DFT results

DFT-LDA predicts that AgCu4Lu (No. 216) has a formation energy of -0.26 eV/atom.
r²SCAN+rVV10 predicts that MgZnS2 (I-42d) has a formation energy of -1.29 eV/atom.
r2SCAN meta-GGA gives B16Co15Cu (No. 6) a formation energy of -0.25 eV/atom.
r2SCAN meta-GGA predicts that Ca3GeNi2O15Si3 (No. 15) has a formation energy of -2.44 eV/atom.
r2SCAN meta-GGA predicts that InPdSb (No. 39) has a formation energy of -0.38 eV/atom.
r2SCAN meta-GGA gives InMg2Pd4Sn (No. 166) a formation energy of -0.69 eV/atom.
r²SCAN+rVV10 gives AsBa3O4RuSc (No. 129) a formation energy of -2.66 eV/atom.
r2SCAN meta-GGA predicts that AgSc2Te4 (R-3m) has a formation energy of -0.96 eV/atom.
r²SCAN+D4 gives beta′-As2Te3 a formation energy of 0.01 eV/atom. In experiments on As2Te3 (C2/m), the formation enthalpy is -37.656 kJ/mol (298.15 K).
r2SCAN meta-GGA predicts that Si15Tc6W2Zn (No. 107) has a formation energy of -0.40 eV/atom.
r2SCAN meta-GGA gives Co3CdN (Pm-3m) a formation energy of 0.07 eV/atom.
r²SCAN+rVV10 gives N6Sc7Zr2 (No. 162) a formation energy of -1.78 eV/atom.
r2SCAN meta-GGA gives InNbO3 (No. 160) a formation energy of -2.18 eV/atom.
r2SCAN meta-GGA predicts that CoO12Ta3Ti2 (No. 35) has a formation energy of -2.96 eV/atom.
r2SCAN meta-GGA predicts that C3TaTi5 (No. 12) has a formation energy of -0.73 eV/atom.
r2SCAN meta-GGA predicts that Mo2AuN (R-3m) has a formation energy of -0.18 eV/atom.
r2SCAN meta-GGA gives W7ReSi4 (C2) a formation energy of -0.16 eV/atom.
r2SCAN meta-GGA predicts that B15Co16 (No. 8) has a formation energy of -0.24 eV/atom.
r2SCAN meta-GGA predicts that B2O2S2Sr (No. 60) has a formation energy of -2.01 eV/atom.
r2SCAN meta-GGA predicts that Au2Ba2Ge (No. 71) has a formation energy of -0.68 eV/atom.
r²SCAN+rVV10 gives Cs3Sc6S10 (Pm) a formation energy of -2.05 eV/atom.
r²SCAN+rVV10 gives BCs2GaTe5 (No. 2) a formation energy of -0.59 eV/atom.
r2SCAN meta-GGA gives YMoN3 (C2/c) a formation energy of -1.12 eV/atom.
r2SCAN meta-GGA predicts that BaC3Si6Th2W6 (No. 123) has a formation energy of -0.35 eV/atom.
r2SCAN meta-GGA predicts that RuZn6 (No. 225) has a formation energy of -0.16 eV/atom.
r2SCAN meta-GGA predicts that BaBeGeO4 (No. 159) has a formation energy of -2.63 eV/atom.
r2SCAN meta-GGA predicts that CuO56Ti15WY15 (No. 166) has a formation energy of -3.53 eV/atom.
HSE06+D3 predicts that CdF4HgO3S (No. 4) has a formation energy of -1.63 eV/atom.
HSE06 hybrid DFT predicts that Ga8O28RuTi7 (No. 1) has a formation energy of -2.38 eV/atom.
PBE0 gives Ba31BrHO31 (No. 1) a formation energy of -2.54 eV/atom.
r2SCAN meta-GGA gives GaMg8Se12Zn3 (No. 8) a formation energy of -1.19 eV/atom.
r²SCAN+rVV10 predicts that HgZn15 (P-6m2) has a formation energy of 0.03 eV/atom.